First-principles data

Crystal  Case  Method  Result
surface step CH2CHCO* + O* → CHCHCO* + OH* on the (111) face of rhodium  -  rev-vdW-DF2  r(C···H) of the scissile bond in the transition structure 1.38 Å; H–O distance in the transition state, forming bond 1.30 Å; TS imaginary mode frequency with a frozen slab (absolute value) 1635 cm-1; net atomic Bader charges summed over the adsorbate in the transition state -1.07 e; ZPVE correction to the forward barrier height -0.17 eV
CH2CH(ads) → CH2C(ads) + H(ads) on the Ru(0001) surface  -  rev-vdW-DF2  r(C···H) of the scissile bond in the transition structure 1.52 Å; TS imaginary mode frequency with a frozen slab (absolute value) 733 cm-1; net atomic Bader charges summed over the adsorbate in the transition state -0.49 e; ZPVE correction to the forward barrier height -0.09 eV
the reaction CH3NC(CH3)NCH2* + O* → CH3NC(CH3)NCH* + OH* on Ni(111)  -  rev-vdW-DF2  r(C···H) of the scissile bond in the transition structure 1.40 Å; H–O distance in the transition state, forming bond 1.29 Å; TS imaginary mode frequency with a frozen slab (absolute value) 1549 cm-1; net atomic Bader charges summed over the adsorbate in the transition state -1.19 e; ZPVE correction to the forward barrier height -0.16 eV
the reaction Cu(P(CH3)3)(Cp)* + O* → Cu(cyclo[CCHCHCHCH])(P(CH3)3)* + OH* on Cu(111)  -  rev-vdW-DF2  r(C···H) of the scissile bond in the transition structure 1.44 Å; H–O distance in the transition state, forming bond 1.25 Å; TS imaginary mode frequency with a frozen slab (absolute value) 1483 cm-1; net atomic Bader charges summed over the adsorbate in the transition state -0.86 e; ZPVE correction to the forward barrier height -0.16 eV
reaction Rh(Me-amd)* → Rh(CH3NC(CH2)NCH3)* + H* on Si-terminated MnP-type RhSi(011) (axes b < a < c)  Me-amd: N,N'-dimethylacetamidinate  rev-vdW-DF2  r(C···H) of the scissile bond in the transition structure 1.80 Å; TS imaginary mode frequency with a frozen slab (absolute value) 551 cm-1; net atomic Bader charges summed over the adsorbate in the transition state -1.57 e; ZPVE correction to the forward barrier height -0.17 eV
surface step CH3C(CH3)N* + O* → CH3C(CH2)N* + OH* on the (110) face of molybdenum  -  rev-vdW-DF2  r(C···H) of the scissile bond in the transition structure 1.51 Å; H–O distance in the transition state, forming bond 1.14 Å; TS imaginary mode frequency with a frozen slab (absolute value) 922 cm-1; net atomic Bader charges summed over the adsorbate in the transition state -1.86 e; ZPVE correction to the forward barrier height -0.12 eV
reaction Ti(C6H6)* → Ti(cyclo[CCHCHCHCHCH])* + H* on Si-terminated C49-TiSi2(021) (axes a < c < b)  -  rev-vdW-DF2  r(C···H) of the scissile bond in the transition structure 1.62 Å; TS imaginary mode frequency with a frozen slab (absolute value) 1337 cm-1; net atomic Bader charges summed over the adsorbate in the transition state 0.14 e; ZPVE correction to the forward barrier height -0.21 eV
CH3C(O)CC(CH2)O(ads) → CH3C(O)CC(CH)O(ads) + H(ads) on the Ir(211) surface  -  rev-vdW-DF2  r(C···H) of the scissile bond in the transition structure 1.43 Å; TS imaginary mode frequency with a frozen slab (absolute value) 700 cm-1; net atomic Bader charges summed over the adsorbate in the transition state -0.81 e; ZPVE correction to the forward barrier height -0.14 eV